DFT results

a Si vacancy near the interface of nitrided SiO2 on the polar faces of 4H-SiC, 3.8 Å into the 4H-SiC from interface 2, the C face, (000-1), of 4H-SiC against nitrided SiO2, at a site bonded to 4 C / TASK (remark: one site in one model; the same calculation in HSE06 missed its lab check) / (-1/-2) charge transition level above the VBM of 4H-SiC: 2.01 eV / (-2/-3) charge transition level above the VBM of 4H-SiC: 2.47 eV
C interstitial near the Al₂O₃/4H-SiC(0001) interface, 0.7 Å into the amorphous Al2O3 from interface 1, the Si face, (0001), of 4H-SiC against Al2O3, bonded to 1 C + 3 Si at charge +2, bonded to 4 Si at charge -2 / HSE06 hybrid DFT (remark: one site in one model; a metastable level; includes a wider rearrangement of the stack; its depth differs with its charge; this method missed its lab check) / (+2/+1) charge transition level above the VBM of 4H-SiC: 2.86 eV / energy of the 4H-SiC CBM above the +2/+1 transition level: 0.28 eV / ε(+2/+1) − E_VBM, a-Al₂O₃: 4.44 eV / trap depth below the conduction band of amorphous Al₂O₃, +2/+1 transition: 0.99 eV